Calculated properties

| Crystal | System | Functional | Remark | Change in the cell's dipole moment on adsorption (positive if its positive end points outward) [e Å] | Change in work function on adsorption [eV] | Zero-point correction to the adsorption energy [eV] | Harmonic entropy of adsorption (250 °C, 1 bar) [J/(mol K)] |
|---|---|---|---|---|---|---|---|
| (110) face of tungsten with a half monolayer of atomic oxygen adsorbed in threefold hollow positions (2×1 periodicity) | (cyclopentadienyl)tris(dimethylamido)hafnium adsorbed, 1.13 nm² surface unit cell | r2SCAN+rVV10 | crowded by its periodic images | 0.90 | -1.46 | 0.24 | -309 |